First-principles data

MS2 gives CoMgSb (cobalt magnesium antimonide) (No. 216) a formation energy of -0.15 eV/atom.
HSE06 predicts that PbSi3 (lead silicide) (No. 156) has a computed band gap of 0.00 eV.
r2SCAN predicts that YInO3 (Pnma) (-0.8% biaxial strain in the (010) plane) has a longest distance from In to its first shell of neighbours of 2.229 Å and a strain normal to the (010) plane of 1.140 %.
r2SCAN0 predicts that PdPtSn2S8 (palladium platinum tin sulfide) (No. 2) (+2.4% biaxial strain in the (100) plane) has a computed smallest direct gap of 2.299 eV.
r2SCAN predicts that Ga4BAs3Sb2 (No. 160) (on the lattice of Al4BAs3Sb2) has a mean distance to the nearest neighbour of 2.411 Å and a mean distance from the Ga site to its 4 nearest neighbours of 2.531 Å.
LDA gives Ga4AlAs2Bi3 (Imm2) (on the lattice of Ga4AlAs2Sb3) a computed band gap of 0.00 eV.
M06-SX gives Ga2AsPS6Se2 (No. 1) a computed band gap of 2.94 eV.
LDA gives CoMo3 intermetallic (No. 71) (-0.5% uniaxial strain along [001]) a magnetic moment of 0.25 μB/atom.